DFT results

ruthenium metal in Fm3̄m, #225, pure shear stress on the (111) plane in the [11̄0] direction by r²SCAN (remark: past the first instability in r2SCAN) → true stress in shear at 10.5% strain 16.5 GPa, true stress in shear at 14% strain 21.3 GPa, true stress in shear at 17.5% strain 24.8 GPa, true stress in shear at 21% strain 26.6 GPa, true stress in shear at 24.5% strain 25.8 GPa
SiF₃N(CH₃)₂* → N(CH₃)₂* + SiF₃* on Co/Si-terminated CoSi₂(110) by r²SCAN+rVV10//rev-vdW-DF2 (remark: not checked against measurements) → reaction energy for separately adsorbed reactants and products -0.88 eV
amorphous mixed oxide of indium, gallium and zinc in the atomic proportions 5:1:3, O atom (bonded to 1 In and 2 Ga; 3.13 Å from the defect) at interstitial H (charge +1; as a hydroxyl; nearest metals In at 2.5 Å, Ga at 2.5 Å, Zn at 2.9 Å, In at 2.9 Å and In at 3.1 Å) by r²SCAN (remark: such values missed their lab check; a learned potential made the glass; includes a lasting rearrangement of the glass) → nuclear quadrupole coupling constant C_Q of ¹⁷O 5.22 MHz, EFG tensor asymmetry 0.51
a shorted capacitor of polar (Pca21) Hf0.5Zr0.5O2 (111) between Ru(0001) electrodes, 6 cation planes thick, ordered alloy, hcp Ru strained to fit the film, abrupt single-domain model, polarization counted from cubic fluorite, with Sn in place of all the outermost cations at its top interface by r²SCAN+rVV10 (remark: not checked against measurements; such voltages were far off in lab checks, mostly with the wrong sign) → built-in bias from the top-minus-bottom electron barrier difference at zero electric displacement 0.34 V
bare zinc-blende ZnS(110), O atom (bonded to H and C, and to Zn of the surface; donating an H bond to S) of intact adsorbed EtOH, coverage 0.82 per nm² by r²SCAN ΔSCF on r²SCAN+rVV10 geometries (remark: its lab check passed, but had no case like this) → O 1s core ionization energy (relative to the vacuum level of the surface with no adsorbate, calibrated using one experimental peak) 538.68 eV
the aqueous cleavage of the Si-N bond of Si(NHSiH3)(OH)2-NHSiH3 (a cluster model of silicon nitride) by water (helped by NH3), 3 further explicit waters, etchant at 1 mol/L, associative path by ωB97M-V/SMD//B3LYP-D4 (remark: this method missed its lab check; ωB97M-V's Si-N barriers are far below those from measured etch rates) → gas-phase electronic term ΔE‡_gas of the Gibbs energy of activation at 25 °C -14.5 kJ/mol, continuum solvation contribution to ΔG‡ at 25 °C 1.5 kJ/mol, contribution of the zero-point energy change to the free energy of activation at 25 °C 15.0 kJ/mol, thermal enthalpy component of the free energy barrier at 25 °C -8.8 kJ/mol, -TΔS term in the Gibbs free energy barrier at 25 °C 75.3 kJ/mol
otherwise H-covered 4H-SiC(000-1) with bilayer steps, reaction SiH2Cl* + H* → SiH2* + HCl(g) (elimination from an adsorbed fragment; the group's Cl leaves with the other site's H, and its Si atom bonds to that site) at an atom of a step's edge and a top atom bonded to it (Si-SiH2Cl and C-H), 2.62 nm² cell by RPBE//r²SCAN+rVV10 (remark: not checked against measurements) → energy change of reaction, final state = separated products 2.53 eV, energy of reaction to the adsorbed products (desorption not included) 2.58 eV, desorption energy of the gas-phase product -0.05 eV
clean RuO₂(110) surface, etch step *OH + *OH → *O + H2O(g) (H2O forming from OH and a neighbouring OH; once the site has reacted with 2 HBr), surface unit cell of 1.18 nm² by r²SCAN+rVV10 (remark: not checked against measurements; r2SCAN+rVV10's magnetism here may be an artefact; the initial surface may have a lower form) → reaction energy with the separated products as the final state 3.14 eV, ΔE_rxn before desorption of the products 1.05 eV
amorphous mixed oxide of indium, gallium and zinc in the atomic proportions 1:3:2, Ga atom (bonded to 4 O; 3.41 Å from the defect) at an O vacancy with one H 2.5 Å away (charge -1; as H on metal; the missing O was bonded to 2 In, 1 Ga and 1 Zn; the metals nearest to the vacant site are In at 1.8 Å, In at 1.9 Å, Ga at 2.3 Å, Zn at 2.5 Å and Zn at 3.7 Å) by r²SCAN (remark: such values missed their lab check; a learned potential made the glass; metals trap two of the electrons, and in HSE06 such forms are almost never as stable as charge +1) → ⁷¹Ga quadrupolar coupling constant C_Q 13.8 MHz, EFG tensor asymmetry 0.78
aluminum in Fm3̄m, #225, randomly placed S atoms on Al sites, defect-to-lattice-site ratio 12.0:100, frozen ions, orientationally averaged by LDA + Kubo-Greenwood on PBEsol geometries (remark: the lattice partly rebuilt itself on relaxing; a cell changed shape, which a film might not allow) → residual (zero-temperature) resistivity 48.9 μΩ·cm, ratio of residual resistivity ρ0 to defect content 4.1 μΩ cm per % of sites
monoclinic zirconium dioxide in P2₁/c, #14, O self-interstitial, spin magnetic moments of 1 and 0 μB in charge states -1 and -2, respectively by DD-r²SCAN + one-dimensional multiphonon theory with HSE06 coupling (remark: one charge is never the lowest (negative U); the host also self-traps holes; from an extrapolated curve; such values missed their lab check badly, and real capture can be far faster) → direct non-radiative multiphonon capture cross-section for holes at 300 K, defect initially in charge state -2 1.1e-15 cm²
rutile SnO₂(110) hydroxylated to 4.7 terminal OH and 4.7 bridging OH per nm², N atom (in C4H12N2Sn; bonded to 2 C and Sn; accepting an H bond from O) of the adsorbed product of the step O-H* + O-Sn(NMe2)3* → (O)2Sn(NMe2)2* + HNMe2 (earlier: Sn(NMe2)4 binds at O-H and loses NMe2 as HNMe2), surface coverage 0.78 nm⁻² by HSE06 ΔSCF on r²SCAN+rVV10 geometries (remark: its lab check passed, but had no case like this; the product may have lower forms) → N 1s core ionization energy (relative to the vacuum level of the surface with no adsorbate, calibrated using one experimental peak) 404.32 eV
clean Ir(111), band of the in-plane vibration of H bonded to three Ir (the highest in wavenumber of 3 such; 2 modes per cell) at the reacting site after the step SiH3* → SiH2* + H* (earlier: SiH4 dissociates at its bond to H), 1.0 nm² supercell by rev-vdW-DF2 (remark: not checked against measurements; one H had left the Si atom beforehand, which the equation doesn't show; the product may have lower forms) → IIR per cell (E ⊥ surface) 0.4 km/mol
amorphous oxide of In and Zn in the atomic ratio 1:1, H atom (neighbours Zn at 1.62 Å (which has 3 O), Zn at 1.85 Å (4 O); nearest O at 2.73 and 2.84 Å) at an O vacancy holding one H (charge -1; as H on metal; the missing O was bonded to 1 In and 2 Zn; nearest metals Zn at 1.7 Å, Zn at 1.9 Å, In at 2.1 Å, Zn at 3.3 Å and Zn at 3.5 Å) by LAK on r²SCAN geometries (remark: such values missed their lab check, which had only other elements; a learned potential made the glass; it may ionize in a larger cell; metals trap two of the electrons, and in HSE06 such forms are almost never as stable as charge +1) → ²H quadrupolar coupling constant (C_Q) 0.064 MHz, EFG tensor asymmetry 0.18
regular Si-Si bond with an added F atom near the Si₄O₅N₂/Si(001) interface, 0.1 Å into the a-Si₄O₅N₂ from interface 2 by HSE (remark: one site in one model; shallow levels aren't counted; the defect moves or rebonds away from this site; includes a wider rearrangement of the stack; its depth differs with its charge) → thermodynamically stable charge state with the Fermi level at the Si valence band maximum 1 e, equilibrium charge state at EF = EC in Si -1 e
the reaction TiCpCl* → TiCl* + (Cp)* on Si/Ti-terminated C54-TiSi2(131) (axes a < b < c) by harmonic transition-state theory on RPBE//rev-vdW-DF2 (remark: the saddle has no imaginary mode on a rigid slab; the surface itself rearranges; DFT didn't follow the whole path) → log10(kf/s⁻¹) at 200 °C -3.9, log10(kf/s⁻¹) at 300 °C -1.0, log10(kf/s⁻¹) at 400 °C 1.0, log10 of the reverse rate coefficient in s⁻¹ per surface site at 300 °C, for unit coverages of the reacting species 6.9
amorphous mixed oxide of indium, gallium and zinc in the atomic proportions 3:2:1, Ga atom (bonded to 4 O; to 5 O without the defect; 2.57 Å from the defect) at an O vacancy (charge 0; the missing O was bonded to 1 In and 2 Ga; nearest metals In at 1.7 Å, Ga at 1.8 Å, Ga at 2.6 Å, Ga at 3.1 Å and In at 3.8 Å) by HSE06 on r²SCAN geometries (remark: such values missed their lab check; a learned potential made the glass) → ⁷¹Ga quadrupolar coupling constant C_Q 29.7 MHz
reaction of BHBr₂ with H₂ to form BH₂Br and HBr in the gas phase by transition-state theory with Eckart tunneling on PBE0-D3(BJ)//ωB97X-D3(BJ) (remark: the same calculation in ωB97M-V missed its lab check on rates) → log10 rate constant (cm3 molecule-1 s-1, 100 °C, high-P limit) -25.9, log10 rate constant (cm3 molecule-1 s-1, 200 °C, high-P limit) -22.9, log10 rate constant (cm3 molecule-1 s-1, 300 °C, high-P limit) -20.9, log10 rate constant (cm3 molecule-1 s-1, 400 °C, high-P limit) -19.5
vacant O site near the interface of orthorhombic-phase Hf₀.₅Zr₀.₅O₂(100) on amorphous SiO₂, 5.9 Å into the orthorhombic Hf0.5Zr0.5O2 from interface 1, total charge +2, reaction: H in the O vacancy + H on a nearby anion → the vacancy + H2 by r²SCAN + harmonic transition-state theory (remark: one path at one site in one model; the reactants have a lower arrangement; only H's modes are counted; no tunnelling; not checked against measurements) → forward H/D kinetic isotope effect at 125 °C 2.4, forward H/D kinetic isotope effect at 400 °C 1.9
aqueous cleavage of the Si-Si bond of SiH2-SiH2 in the ring SiH2(SiH2)5 (a cluster model of amorphous silicon) by HF, 3 additional explicit water molecules, 1 M etchant, associative mechanism by ωB97M-V/SMD//B3LYP-D4 (remark: this method missed its lab check) → gas-phase electronic term ΔE‡_gas of the Gibbs energy of activation at 25 °C 97.0 kJ/mol, continuum solvation contribution to ΔG‡ at 25 °C -35.5 kJ/mol, contribution of the zero-point energy change to the free energy of activation at 25 °C -7.7 kJ/mol, thermal enthalpy component of the free energy barrier at 25 °C 4.5 kJ/mol, -TΔS term in the Gibbs free energy barrier at 25 °C 41.6 kJ/mol
HfO2 in Pca21, interstitial O, net spin 1 μB at charge -1 and 0 μB at charge -2 by r²SCAN + one-dimensional multiphonon theory with HSE06 coupling (remark: one charge is never the lowest (negative U); from an extrapolated curve; near or past the s-wave limit, so it only shows fast capture; depends on where the coupling is taken; such values missed their lab check badly, and real capture can be far faster) → direct non-radiative multiphonon capture cross-section for holes at 300 K, defect initially in charge state -2 2.9e-13 cm²
IGZO in P2/m, #10, Al–vacancy defect pair (Al_Ga–v_Ga), cation-ordered cell, M = 1 μB at charge -2, M = 0 μB at charge -3, metastable structure in charge state -3 by HSE (remark: such values missed their lab check) → relaxation energy in charge state -2, from the equilibrium geometry of charge state -3 0.88 eV, Huang–Rhys factor S for relaxation in charge state -2 from the geometry of charge state -3 33, effective phonon energy at charge -2, -2/-3 configuration coordinate 21 meV, relaxation energy in charge state -3, from the equilibrium geometry of charge state -2 1.30 eV, Huang–Rhys factor S for relaxation in charge state -3 from the geometry of charge state -2 49, effective phonon energy at charge -3, -2/-3 configuration coordinate 23 meV
MgO in Fm-3m, F on O's site next to N on O's site, charge +1, spin 1/2, about C2 symmetry, nucleus: O with 6 Mg at 2.08 to 2.15 Å, 2.92 Å from the atom with the most spin, mean of 2 alike by HSE → spin-up minus spin-down p occupation in the atom's PAW sphere 0.026 electrons
amorphous mixed oxide of indium, gallium and zinc in the atomic proportions 5:1:6, O atom (bonded to 3 In and 1 Zn; 2.66 Å from the defect) at an O vacancy with one H 3.2 Å away (charge -1; as H on metal; the missing O was bonded to 1 In, 1 Ga and 1 Zn; the metals nearest to the vacant site are In at 1.7 Å, In at 2.0 Å, In at 2.3 Å, Zn at 2.3 Å and Zn at 3.7 Å) by HSE06 on r²SCAN geometries (remark: such values missed their lab check; a learned potential made the glass; the structure isn't a minimum in HSE06; metals trap two of the electrons, and in HSE06 such forms are almost never as stable as charge +1) → nuclear quadrupole coupling constant C_Q of ¹⁷O 2.81 MHz